Computed values

At the r2SCAN+rVV10 level, amorphous (Hf0.7Te0.3)O2 (remark: a learned potential made the glass) shows a Cahill minimum lattice thermal conductivity at 300 K of 0.78 W m-1 K-1, a high-temperature limit of the Cahill-Pohl minimum thermal conductivity of 0.84 W m-1 K-1, a longitudinal sound velocity v_l of 4.15 km/s and a S-wave velocity of 2.25 km/s.
At the r2SCAN+rVV10 level, amorphous tin gallium tungsten oxide (Sn0.52Ga0.31W0.17O2.015) (remark: a learned potential made the glass) shows a Cahill minimum lattice thermal conductivity at 300 K of 0.94 W m-1 K-1, a high-temperature limit of the Cahill-Pohl minimum thermal conductivity of 1.1 W m-1 K-1, a longitudinal sound velocity v_l of 5.00 km/s and a S-wave velocity of 2.67 km/s.
At the r2SCAN+rVV10 level, amorphous H32N31B22Si15 at 1.967 g/cm³ (remark: a learned potential made the glass) shows a Cahill minimum lattice thermal conductivity at 300 K of 1.5 W m-1 K-1, a high-temperature limit of the Cahill-Pohl minimum thermal conductivity of 2.0 W m-1 K-1, a longitudinal sound velocity v_l of 7.51 km/s and a S-wave velocity of 4.23 km/s.
According to r2SCAN+rVV10, amorphous Al39Zr39Ga17Ti5 oxide (remark: a learned potential made the glass) has a Cahill minimum lattice thermal conductivity at 300 K of 1.2 W m-1 K-1, a high-temperature limit of the Cahill-Pohl minimum thermal conductivity of 1.4 W m-1 K-1, a longitudinal sound velocity v_l of 6.37 km/s and a S-wave velocity of 3.32 km/s.
According to r2SCAN+rVV10, amorphous Si36.1Ba4O26.9N32.9 (remark: a learned potential made the glass) has a Cahill minimum lattice thermal conductivity at 300 K of 1.3 W m-1 K-1, a high-temperature limit of the Cahill-Pohl minimum thermal conductivity of 1.6 W m-1 K-1, a longitudinal sound velocity v_l of 7.35 km/s and a S-wave velocity of 4.24 km/s.
At the r2SCAN+rVV10 level, amorphous Si26.8Al8.5O61.5N3.2 (remark: a learned potential made the glass) shows a Cahill minimum lattice thermal conductivity at 300 K of 1.1 W m-1 K-1, a high-temperature limit of the Cahill-Pohl minimum thermal conductivity of 1.3 W m-1 K-1, a longitudinal sound velocity v_l of 6.39 km/s and a S-wave velocity of 3.79 km/s.
At the r2SCAN+rVV10 level, amorphous lanthanum silicon aluminum zirconium oxide (La0.61Si0.22Al0.11Zr0.06O1.64) (remark: a learned potential made the glass) shows a Cahill minimum lattice thermal conductivity at 300 K of 0.82 W m-1 K-1, a high-temperature limit of the Cahill-Pohl minimum thermal conductivity of 0.90 W m-1 K-1, a longitudinal sound velocity v_l of 4.90 km/s and a S-wave velocity of 2.44 km/s.
According to r2SCAN+rVV10, amorphous C:H (22 at.% H, 2.661 g/cm3) (remark: a learned potential made the glass; the glass is under strong stress) has a Cahill minimum lattice thermal conductivity at 300 K of 2.0 W m-1 K-1, a high-temperature limit of the Cahill-Pohl minimum thermal conductivity of 5.3 W m-1 K-1, a longitudinal sound velocity v_l of 14.2 km/s and a S-wave velocity of 8.56 km/s.
At the r2SCAN+rVV10 level, amorphous Ti-La-O (cation ratio Ti:La = 82:18) (remark: a learned potential made the glass) shows a Cahill minimum lattice thermal conductivity at 300 K of 1.1 W m-1 K-1, a high-temperature limit of the Cahill-Pohl minimum thermal conductivity of 1.3 W m-1 K-1, a longitudinal sound velocity v_l of 6.19 km/s and a S-wave velocity of 3.18 km/s.
According to r2SCAN+rVV10, amorphous SiN0.515 (3.3 g/cm3) (remark: a learned potential made the glass; the glass is under strong stress) has a Cahill minimum lattice thermal conductivity at 300 K of 1.5 W m-1 K-1, a high-temperature limit of the Cahill-Pohl minimum thermal conductivity of 2.1 W m-1 K-1, a longitudinal sound velocity v_l of 9.31 km/s and a S-wave velocity of 5.01 km/s.
At the r2SCAN+rVV10 level, amorphous aluminum silicon lanthanum oxide (Al0.65Si0.19La0.16O1.595) (remark: a learned potential made the glass) shows a Cahill minimum lattice thermal conductivity at 300 K of 1.2 W m-1 K-1, a high-temperature limit of the Cahill-Pohl minimum thermal conductivity of 1.4 W m-1 K-1, a longitudinal sound velocity v_l of 6.35 km/s and a S-wave velocity of 3.46 km/s.
According to r2SCAN+rVV10, amorphous Se-Sb-Ag (35 at.% Sb and 7 at.% Ag, balance Se) (remark: a learned potential made the glass; its conductivities tend to be high) has a Cahill minimum lattice thermal conductivity at 300 K of 0.28 W m-1 K-1, a high-temperature limit of the Cahill-Pohl minimum thermal conductivity of 0.29 W m-1 K-1, a longitudinal sound velocity v_l of 2.38 km/s and a S-wave velocity of 1.26 km/s.
At the r2SCAN+rVV10 level, amorphous In-Si-O (cation ratio In:Si = 88:12) (remark: a learned potential made the glass) shows a Cahill minimum lattice thermal conductivity at 300 K of 0.86 W m-1 K-1, a high-temperature limit of the Cahill-Pohl minimum thermal conductivity of 0.95 W m-1 K-1, a longitudinal sound velocity v_l of 4.73 km/s and a S-wave velocity of 2.39 km/s.
At the r2SCAN+rVV10 level, amorphous tin indium zirconium oxide (Sn0.46In0.27Zr0.27O1.865) (remark: a learned potential made the glass) shows a Cahill minimum lattice thermal conductivity at 300 K of 0.98 W m-1 K-1, a high-temperature limit of the Cahill-Pohl minimum thermal conductivity of 1.1 W m-1 K-1, a longitudinal sound velocity v_l of 5.44 km/s and a S-wave velocity of 2.78 km/s.
At the r2SCAN+rVV10 level, amorphous titanium lead niobium silicon oxide (Ti0.33Pb0.28Nb0.2Si0.19O1.82) (remark: a learned potential made the glass; the cells have voids) shows a Cahill minimum lattice thermal conductivity at 300 K of 0.69 W m-1 K-1, a high-temperature limit of the Cahill-Pohl minimum thermal conductivity of 0.74 W m-1 K-1, a longitudinal sound velocity v_l of 3.88 km/s and a S-wave velocity of 2.06 km/s.
According to r2SCAN+rVV10, amorphous bismuth aluminum tellurium oxide (Bi0.35Al0.19Te0.46O1.73) (remark: a learned potential made the glass) has a Cahill minimum lattice thermal conductivity at 300 K of 0.55 W m-1 K-1, a high-temperature limit of the Cahill-Pohl minimum thermal conductivity of 0.57 W m-1 K-1, a longitudinal sound velocity v_l of 3.06 km/s and a S-wave velocity of 1.73 km/s.
According to r2SCAN+rVV10, amorphous Se-Te-Ge (35 at.% Te and 23 at.% Ge, balance Se) (remark: a learned potential made the glass; its conductivities tend to be high) has a Cahill minimum lattice thermal conductivity at 300 K of 0.25 W m-1 K-1, a high-temperature limit of the Cahill-Pohl minimum thermal conductivity of 0.25 W m-1 K-1, a longitudinal sound velocity v_l of 2.21 km/s and a S-wave velocity of 1.21 km/s.
According to r2SCAN+rVV10, amorphous Ge20Si12As5Se63 (remark: a learned potential made the glass; its conductivities tend to be high) has a Cahill minimum lattice thermal conductivity at 300 K of 0.28 W m-1 K-1, a high-temperature limit of the Cahill-Pohl minimum thermal conductivity of 0.28 W m-1 K-1, a longitudinal sound velocity v_l of 2.32 km/s and a S-wave velocity of 1.27 km/s.
According to r2SCAN+rVV10, amorphous Si74Li20Ca6 oxide (remark: a learned potential made the glass) has a Cahill minimum lattice thermal conductivity at 300 K of 1.0 W m-1 K-1, a high-temperature limit of the Cahill-Pohl minimum thermal conductivity of 1.2 W m-1 K-1, a longitudinal sound velocity v_l of 5.56 km/s and a S-wave velocity of 3.32 km/s.
According to r2SCAN+rVV10, amorphous Sb15Te85 (remark: a learned potential made the glass; its conductivities tend to be high) has a Cahill minimum lattice thermal conductivity at 300 K of 0.22 W m-1 K-1, a high-temperature limit of the Cahill-Pohl minimum thermal conductivity of 0.23 W m-1 K-1, a longitudinal sound velocity v_l of 2.18 km/s and a S-wave velocity of 1.13 km/s.
At the r2SCAN+rVV10 level, amorphous silicon aluminum oxide (Si0.6Al0.4O1.8) (remark: a learned potential made the glass) shows a Cahill minimum lattice thermal conductivity at 300 K of 1.1 W m-1 K-1, a high-temperature limit of the Cahill-Pohl minimum thermal conductivity of 1.3 W m-1 K-1, a longitudinal sound velocity v_l of 6.08 km/s and a S-wave velocity of 3.62 km/s.
According to r2SCAN+rVV10, amorphous Si0.761N0.239:H (8 at.% H, 2.144 g/cm3) (remark: a learned potential made the glass) has a Cahill minimum lattice thermal conductivity at 300 K of 1.1 W m-1 K-1, a high-temperature limit of the Cahill-Pohl minimum thermal conductivity of 1.3 W m-1 K-1, a longitudinal sound velocity v_l of 7.22 km/s and a S-wave velocity of 4.40 km/s.
According to r2SCAN+rVV10, amorphous titanium niobium tantalum oxide (Ti0.46Nb0.32Ta0.22O2.27) (remark: a learned potential made the glass) has a Cahill minimum lattice thermal conductivity at 300 K of 0.96 W m-1 K-1, a high-temperature limit of the Cahill-Pohl minimum thermal conductivity of 1.1 W m-1 K-1, a longitudinal sound velocity v_l of 5.14 km/s and a S-wave velocity of 2.78 km/s.
At the r2SCAN+rVV10 level, amorphous Ti90Bi10 oxide (remark: a learned potential made the glass) shows a Cahill minimum lattice thermal conductivity at 300 K of 1.1 W m-1 K-1, a high-temperature limit of the Cahill-Pohl minimum thermal conductivity of 1.3 W m-1 K-1, a longitudinal sound velocity v_l of 5.84 km/s and a S-wave velocity of 3.03 km/s.
At the r2SCAN+rVV10 level, amorphous tantalum aluminum zirconium oxide (Ta0.65Al0.27Zr0.08O2.19) (remark: a learned potential made the glass) shows a Cahill minimum lattice thermal conductivity at 300 K of 0.82 W m-1 K-1, a high-temperature limit of the Cahill-Pohl minimum thermal conductivity of 0.89 W m-1 K-1, a longitudinal sound velocity v_l of 4.32 km/s and a S-wave velocity of 2.42 km/s.
At the r2SCAN+rVV10 level, amorphous zinc germanium tungsten oxide (Zn0.52Ge0.28W0.2O1.68) (remark: a learned potential made the glass) shows a Cahill minimum lattice thermal conductivity at 300 K of 0.77 W m-1 K-1, a high-temperature limit of the Cahill-Pohl minimum thermal conductivity of 0.83 W m-1 K-1, a longitudinal sound velocity v_l of 4.01 km/s and a S-wave velocity of 2.12 km/s.
At the r2SCAN+rVV10 level, amorphous Te-Ge-Sb (28 at.% Ge and 9 at.% Sb, balance Te) (remark: a learned potential made the glass; its conductivities tend to be high) shows a Cahill minimum lattice thermal conductivity at 300 K of 0.26 W m-1 K-1, a high-temperature limit of the Cahill-Pohl minimum thermal conductivity of 0.26 W m-1 K-1, a longitudinal sound velocity v_l of 2.36 km/s and a S-wave velocity of 1.28 km/s.
At the r2SCAN+rVV10 level, amorphous In69Ga21Al10 oxide (remark: a learned potential made the glass) shows a Cahill minimum lattice thermal conductivity at 300 K of 0.91 W m-1 K-1, a high-temperature limit of the Cahill-Pohl minimum thermal conductivity of 1.0 W m-1 K-1, a longitudinal sound velocity v_l of 5.03 km/s and a S-wave velocity of 2.49 km/s.
At the r2SCAN+rVV10 level, amorphous (Al<sub>2</sub>O<sub>3</sub>)<sub>0.429</sub>(MgO)<sub>0.471</sub>(SiO<sub>2</sub>)<sub>0.1</sub> (remark: a learned potential made the glass) shows a Cahill minimum lattice thermal conductivity at 300 K of 1.4 W m-1 K-1, a high-temperature limit of the Cahill-Pohl minimum thermal conductivity of 1.8 W m-1 K-1, a longitudinal sound velocity v_l of 7.45 km/s and a S-wave velocity of 4.18 km/s.
According to r2SCAN+rVV10, amorphous IGZO (Zn:In:Ga = 43:33:24) (remark: a learned potential made the glass) has a Cahill minimum lattice thermal conductivity at 300 K of 0.92 W m-1 K-1, a high-temperature limit of the Cahill-Pohl minimum thermal conductivity of 1.0 W m-1 K-1, a longitudinal sound velocity v_l of 4.96 km/s and a S-wave velocity of 2.51 km/s.
At the r2SCAN+rVV10 level, amorphous silicon zinc titanium oxide (Si0.63Zn0.19Ti0.18O1.81) (remark: a learned potential made the glass) shows a Cahill minimum lattice thermal conductivity at 300 K of 0.96 W m-1 K-1, a high-temperature limit of the Cahill-Pohl minimum thermal conductivity of 1.1 W m-1 K-1, a longitudinal sound velocity v_l of 5.16 km/s and a S-wave velocity of 2.99 km/s.
According to r2SCAN+rVV10, amorphous Sb5Se61S34 (remark: a learned potential made the glass; its conductivities tend to be high) has a Cahill minimum lattice thermal conductivity at 300 K of 0.25 W m-1 K-1, a high-temperature limit of the Cahill-Pohl minimum thermal conductivity of 0.25 W m-1 K-1, a longitudinal sound velocity v_l of 2.13 km/s and a S-wave velocity of 1.12 km/s.